{"compound": "tetragonal AgPd5P", "space_group": "P4/mmm", "system": "substitutional cadmium on the silver site (CdAg), sublattice concentration 1/4", "method": "PET-MAD-S 1.6 (machine-learned potential)", "substitution energy E_sub [eV]": -1.20}
{"compound": "cubic MgSr3P", "space_group": "Pm-3m", "system": "substitutional selenium on the phosphorus site (SeP), sublattice concentration 1/8", "method": "DFT (PBEsol)", "remark": "doubtful", "substitution energy E_sub [eV]": -1.16}
{"compound": "TaVN", "space_group": "P3m1", "system": "Mo substituting for Ta, 1 in 9", "method": "r²SCAN+SOC", "substitution energy E_sub [eV]": 0.96}
{"compound": "MgLa2Zn4In3", "space_group": "C222", "system": "Pb substituting for In (4-fold site), 1 in 9", "method": "DFT (PBEsol)", "substitution energy E_sub [eV]": 0.19}
{"compound": "tetragonal Nb2TiSb", "space_group": "P42/mmc", "system": "substitutional indium on the antimony site (InSb), sublattice concentration 1/8", "method": "r2SCAN meta-GGA", "substitution energy E_sub [eV]": 1.19}
{"compound": "TaAu5", "space_group": "Amm2", "system": "Zr substituting for Ta, 1 in 6", "method": "DFT (PBEsol)", "substitution energy E_sub [eV]": -1.36}
{"compound": "A15 chromium metal", "system": "substitutional nickel atom (NiCr) (14-fold site), sublattice concentration 1/32", "method": "r2SCAN meta-GGA", "substitution energy E_sub [eV]": 0.78}
{"compound": "monoclinic Ag4Ti", "space_group": "C2/m", "system": "substitutional tungsten on the titanium site (WTi), sublattice concentration 1/6", "method": "r²SCAN+SOC", "remark": "doubtful: it includes the strain energy of another functional's geometry", "substitution energy E_sub [eV]": 3.45}
{"compound": "τ-Co23B6", "system": "substitutional antimony on the cobalt site (SbCo) (next to 3 B), sublattice concentration 1/23", "method": "DFT (PBEsol)", "substitution energy E_sub [eV]": 2.35}
{"compound": "tetragonal ZnRh3", "space_group": "I4/mmm", "system": "substitutional indium on the zinc site (InZn), sublattice concentration 1/8", "method": "HSE06 hybrid DFT", "remark": "doubtful: it includes the strain energy of another functional's geometry", "substitution energy E_sub [eV]": -0.09}
{"compound": "tetragonal Sn2AgLa5", "space_group": "I4/mmm", "system": "substitutional zinc on the silver site (ZnAg), sublattice concentration 1/4", "method": "HSE06 hybrid DFT", "substitution energy E_sub [eV]": -0.12}
{"compound": "tetragonal cadmium silicon phosphide", "space_group": "I-42d", "system": "substitutional bromine on the phosphorus site (BrP), sublattice concentration 1/16", "method": "SCAN+rVV10", "remark": "doubtful: it includes the strain energy of another functional's geometry", "substitution energy E_sub [eV]": 1.62}
{"compound": "cubic AlCuNiCo", "space_group": "F-43m", "system": "substitutional germanium on the aluminum site (GeAl), sublattice concentration 1/8", "method": "TM", "remark": "doubtful: it includes the strain energy of another functional's geometry", "substitution energy E_sub [eV]": -0.07}
{"compound": "Mn4RuCo3", "space_group": "Pmmm", "system": "Ag substituting for Ru, 1 in 4", "method": "r2SCAN meta-GGA", "substitution energy E_sub [eV]": 0.87}
{"compound": "rutile ruthenium(IV) oxide", "system": "substitutional bromine on the oxygen site (BrO), sublattice concentration 1/16", "method": "DFT (PBEsol)", "substitution energy E_sub [eV]": 3.81}
{"compound": "tetragonal Al2CS", "space_group": "P-4m2", "system": "substitutional mercury on the aluminum site (HgAl), sublattice concentration 1/16", "method": "r2SCAN meta-GGA", "substitution energy E_sub [eV]": 3.91}
{"compound": "hexagonal Al3PdCa2", "space_group": "P63/mmc", "system": "substitutional sodium on the calcium site (NaCa), sublattice concentration 1/12", "method": "r²SCAN+rVV10", "substitution energy E_sub [eV]": 0.97}
{"compound": "Cu2Al3", "space_group": "P-3m1", "system": "Ir substituting for Cu, 1 in 12", "method": "r2SCAN meta-GGA", "remark": "doubtful", "substitution energy E_sub [eV]": -2.59}
{"compound": "trigonal Si11C", "space_group": "P3m1", "system": "substitutional germanium on the carbon site (GeC), sublattice concentration 1/4", "method": "HSE06 hybrid DFT", "remark": "doubtful: it includes the strain energy of another functional's geometry", "substitution energy E_sub [eV]": -2.70}
{"compound": "NiAs-type IrSb", "system": "substitutional copper on the iridium site (CuIr), sublattice concentration 1/24", "method": "r²SCAN+SOC", "remark": "doubtful: it includes the strain energy of another functional's geometry", "substitution energy E_sub [eV]": 0.08}
{"compound": "triclinic MnZnSiO5", "space_group": "P-1", "system": "substitutional rhenium on the manganese site (ReMn) (site 1 of 2), sublattice concentration 1/4", "method": "r2SCAN meta-GGA", "remark": "not the ground state; doubtful", "substitution energy E_sub [eV]": 1.18}
{"compound": "rhombohedral Zr2B", "space_group": "R-3m", "system": "substitutional sulfur on the boron site (SB), sublattice concentration 1/8", "method": "DFT (PBEsol)", "substitution energy E_sub [eV]": 1.84}
{"compound": "cubic IrRuTaMg", "space_group": "F-43m", "system": "substitutional lithium on the magnesium site (LiMg), sublattice concentration 1/8", "method": "MS-B86bl", "remark": "doubtful", "substitution energy E_sub [eV]": 0.42}
{"compound": "6H-zinc sulphide", "space_group": "P63mc", "system": "substitutional arsenic on the zinc site (AsZn) (site 2 of 3), sublattice concentration 1/24", "method": "DFT-LDA", "remark": "doubtful: it includes the strain energy of another functional's geometry", "substitution energy E_sub [eV]": 3.86}
{"compound": "rhombohedral FeInB2O6", "space_group": "R-3", "system": "substitutional lead on the indium site (PbIn), sublattice concentration 1/4", "method": "r²SCAN+rVV10", "remark": "not the ground state", "substitution energy E_sub [eV]": 2.62}
{"compound": "triclinic In2HgCu2S5", "space_group": "P1", "system": "substitutional aluminum on the indium site (AlIn) (site 1 of 2), sublattice concentration 1/8", "method": "DFT (PBEsol)", "substitution energy E_sub [eV]": -1.13}
{"compound": "orthorhombic Al2Zr5Sb", "space_group": "Fmmm", "system": "substitutional tin on the antimony site (SnSb), sublattice concentration 1/4", "method": "optPBE-vdW", "remark": "doubtful: it includes the strain energy of another functional's geometry", "substitution energy E_sub [eV]": 0.62}
{"compound": "hexagonal W2Hf", "space_group": "P63/mmc", "system": "substitutional tantalum on the tungsten site (TaW) (6-fold site), sublattice concentration 1/24", "method": "PET-OMat-S (machine-learned potential)", "substitution energy E_sub [eV]": 0.21}
{"compound": "monoclinic AgMo7", "space_group": "C2/m", "system": "substitutional gold on the silver site (AuAg), sublattice concentration 1/4", "method": "r2SCAN meta-GGA", "substitution energy E_sub [eV]": -0.76}
{"compound": "tetragonal Ga3PtRu2", "space_group": "P4/mmm", "system": "substitutional manganese on the ruthenium site (MnRu), sublattice concentration 1/8", "method": "DFT (PBEsol)", "substitution energy E_sub [eV]": 0.59}
{"compound": "monoclinic Zn2MgO3", "space_group": "P21/m", "system": "substitutional lithium on the zinc site (LiZn) (site 2 of 2), sublattice concentration 1/8", "method": "MACE-MPA-0 (machine-learned potential)", "substitution energy E_sub [eV]": -0.80}
{"compound": "orthorhombic Zn4MgS4Se", "space_group": "Imm2", "system": "substitutional aluminum on the magnesium site (AlMg), sublattice concentration 1/5", "method": "DFT (PBEsol)", "substitution energy E_sub [eV]": 2.13}